{"formula": "CrMn2B4", "sg": "Immm", "xc": "r2SCAN", "minimum B–B interatomic distance [angstrom]": 1.70, "shortest Mn–B bond length [angstrom]": 2.14, "shortest Cr–B bond length [angstrom]": 2.28}
{"formula": "ordered Ga0.5Al0.5Se", "sg": "C2/c", "xc": "r2SCAN+rVV10", "shortest Al–Se bond length [angstrom]": 2.37, "shortest Ga–Se bond length [angstrom]": 2.92}
{"formula": "AgNb2Se4", "sg": "P3m1", "xc": "r2SCAN+rVV10", "shortest Ag–Se bond length [angstrom]": 2.51, "shortest Nb–Se bond length [angstrom]": 2.59}
{"formula": "ZnGa3", "sg": "Cmmm", "xc": "r2SCAN", "minimum Ga–Ga interatomic distance [angstrom]": 2.87, "minimum Zn–Zn interatomic distance [angstrom]": 2.87}
{"formula": "C6H18Cl2N2O2", "sg": "P-1", "xc": "r2SCAN+rVV10", "shortest H–O bond length [angstrom]": 0.98, "shortest H–N bond length [angstrom]": 1.03, "shortest C–H bond length [angstrom]": 1.09, "shortest C–O bond length [angstrom]": 1.42, "shortest H–Cl bond length [angstrom]": 2.05}
{"formula": "Y4Co", "sg": "Fdd2", "xc": "r2SCAN", "shortest Y–Co bond length [angstrom]": 2.62}
{"formula": "V2Fe", "sg": "P-3m1", "xc": "r2SCAN", "shortest V–Fe bond length [angstrom]": 2.53, "minimum V–V interatomic distance [angstrom]": 2.54}
{"formula": "RbCaPuBr6", "sg": "P-31c", "xc": "r2SCAN+U", "shortest Pu–Br bond length [angstrom]": 2.89, "shortest Ca–Br bond length [angstrom]": 2.90, "shortest Rb–Br bond length [angstrom]": 3.46}
{"formula": "Fe2(PO4)Cl", "sg": "C2/c", "xc": "r2SCAN+U", "shortest P–O bond length [angstrom]": 1.50, "shortest Fe–O bond length [angstrom]": 1.93, "shortest Fe–Cl bond length [angstrom]": 2.47}
{"formula": "MnAsO2", "sg": "P-1", "xc": "r2SCAN+U", "shortest Mn–O bond length [angstrom]": 1.94, "shortest As–O bond length [angstrom]": 2.07}
{"formula": "Na3Ba3Bi2As", "sg": "P-62m", "xc": "r2SCAN+rVV10", "shortest Na–As bond length [angstrom]": 3.19, "shortest Na–Bi bond length [angstrom]": 3.33, "shortest Ba–As bond length [angstrom]": 3.37}
{"formula": "tetragonal double perovskite Sr2CaWO6", "xc": "r2SCAN", "shortest W–O bond length [angstrom]": 1.92, "shortest Ca–O bond length [angstrom]": 2.25, "shortest Sr–O bond length [angstrom]": 2.59}
{"formula": "SrPt3In6", "sg": "P21/m", "xc": "r2SCAN", "shortest Pt–In bond length [angstrom]": 2.66, "shortest Sr–In bond length [angstrom]": 3.33}
{"formula": "Fr5AuPoO2", "sg": "P4/mmm", "xc": "r2SCAN+rVV10", "shortest Au–O bond length [angstrom]": 2.00, "shortest Fr–O bond length [angstrom]": 2.94, "shortest Fr–Po bond length [angstrom]": 4.08}
{"formula": "V14WFe", "sg": "Cmmm", "xc": "r2SCAN", "minimum V–V interatomic distance [angstrom]": 2.54, "shortest V–Fe bond length [angstrom]": 2.56, "shortest V–W bond length [angstrom]": 2.58}
{"formula": "CsNaNbCl6", "sg": "P-31c", "xc": "r2SCAN+rVV10", "shortest Nb–Cl bond length [angstrom]": 2.43, "shortest Na–Cl bond length [angstrom]": 2.75, "shortest Cs–Cl bond length [angstrom]": 3.42}
{"formula": "C5H9N5S", "sg": "P2_1/c", "xc": "r2SCAN+rVV10", "shortest H–N bond length [angstrom]": 1.01, "shortest C–H bond length [angstrom]": 1.09, "shortest C–N bond length [angstrom]": 1.32, "minimum C–C interatomic distance [angstrom]": 1.40, "shortest C–S bond length [angstrom]": 1.77}
{"formula": "La(OH)Br2", "sg": "P21/m", "xc": "r2SCAN+rVV10", "shortest O–H bond length [angstrom]": 0.97, "shortest La–O bond length [angstrom]": 2.33, "shortest H–Br bond length [angstrom]": 2.34, "shortest O–Br bond length [angstrom]": 3.14}
{"formula": "KCa2YBr8", "sg": "P2/m", "xc": "r2SCAN+rVV10", "shortest Y–Br bond length [angstrom]": 2.77, "shortest Ca–Br bond length [angstrom]": 2.84, "shortest K–Br bond length [angstrom]": 3.08}
{"formula": "Ba3InNb2O9", "sg": "P-3m1", "xc": "r2SCAN", "shortest Nb–O bond length [angstrom]": 1.99, "shortest In–O bond length [angstrom]": 2.16, "shortest Ba–O bond length [angstrom]": 2.91}
{"formula": "Y9In3C2", "sg": "P-3m1", "xc": "r2SCAN", "shortest Y–C bond length [angstrom]": 2.37, "shortest Y–In bond length [angstrom]": 3.47}
{"formula": "InIr2O6", "sg": "P21/m", "xc": "r2SCAN", "shortest Ir–O bond length [angstrom]": 1.95, "shortest In–O bond length [angstrom]": 2.15}
{"formula": "MnRu2Ir5", "sg": "I4/mmm", "xc": "r2SCAN", "shortest Ru–Ir bond length [angstrom]": 2.67, "shortest Mn–Ir bond length [angstrom]": 2.69}
{"formula": "Sr6Sb2PSe", "sg": "P2_1/c", "xc": "r2SCAN+rVV10", "shortest Sr–P bond length [angstrom]": 2.93, "shortest Sr–Se bond length [angstrom]": 3.03, "shortest Sr–Sb bond length [angstrom]": 3.31}
{"formula": "Ho5PdSb2", "sg": "Pnma", "xc": "r2SCAN+rVV10", "shortest Ho–Pd bond length [angstrom]": 2.79, "shortest Ho–Sb bond length [angstrom]": 3.08}
{"formula": "Rb3AlP2", "sg": "Ibam", "xc": "r2SCAN+rVV10", "shortest Al–P bond length [angstrom]": 2.45, "minimum Rb–Rb interatomic distance [angstrom]": 3.26, "shortest Rb–P bond length [angstrom]": 3.31}
{"formula": "RhIrPt14", "sg": "Amm2", "xc": "r2SCAN", "minimum Pt–Pt interatomic distance [angstrom]": 2.75, "shortest Ir–Pt bond length [angstrom]": 2.76, "shortest Rh–Pt bond length [angstrom]": 2.76}
{"formula": "Tl3CrNp2S6", "sg": "C2/m", "xc": "r2SCAN", "shortest Cr–S bond length [angstrom]": 2.50, "shortest Np–S bond length [angstrom]": 2.80, "shortest Tl–S bond length [angstrom]": 3.19}
{"formula": "Hf5ZrFe6", "sg": "Cmmm", "xc": "r2SCAN", "shortest Hf–Fe bond length [angstrom]": 2.71, "shortest Zr–Fe bond length [angstrom]": 2.72}
{"formula": "ZrMoGa", "sg": "Imma", "xc": "r2SCAN", "minimum Mo–Mo interatomic distance [angstrom]": 2.61, "shortest Mo–Ga bond length [angstrom]": 2.65, "shortest Zr–Mo bond length [angstrom]": 3.06}
{"formula": "AgAu4Al", "sg": "Cmmm", "xc": "r2SCAN", "shortest Au–Al bond length [angstrom]": 2.57, "minimum Ag–Ag interatomic distance [angstrom]": 2.86, "minimum Au–Au interatomic distance [angstrom]": 2.87}
{"formula": "Ca2YIn9", "sg": "P4/mmm", "xc": "r2SCAN", "minimum In–In interatomic distance [angstrom]": 3.28, "shortest Y–In bond length [angstrom]": 3.28, "shortest Ca–In bond length [angstrom]": 3.29}